Calculated properties

compound	space group	case	method	work function [eV]
MgPd$_5$As	P4/mmm, tetragonal	(001) surface plane, outermost layer 2 Pd, subsurface MgPd	r2SCAN meta-GGA	4.95
Ca4Pt3Au	P4/mmm	(101) surface, ending in PtAu over 2 Ca	r2SCAN meta-GGA	4.16
SrAu$_5$	P6/mmm, hexagonal	(11$\bar{2}$1) surface plane, outermost layer Au, subsurface SrAu$_4$	r2SCAN meta-GGA	4.17
La$_3$Ru$_4$Sn$_{13}$	Pm$\bar{3}$n, cubic	(111) surface plane, outermost layer 3 Sn, subsurface 3 Sn	r2SCAN meta-GGA	4.15